Simulation summary

compound, functional, remark, result
"H loss from cyclo[CH2CH2CH2CHCH]* to the surface, giving cyclo[CH2CH2CHCHCH]* + H*, on Co(0001)", r2SCAN+rVV10//rev-vdW-DF2, the same calculation in rev-vdW-DF2 missed its lab check, activation barrier from the adsorbed reactant 0.56 eV; energy of the transition state relative to the gas-phase reactant -0.79 eV
Ta(NH2)(ads) → Ta(NH)(ads) + H(ads) on ε-TaN(10-11) (N termination), RPBE//rev-vdW-DF2, -, activation barrier from the adsorbed reactant 1.01 eV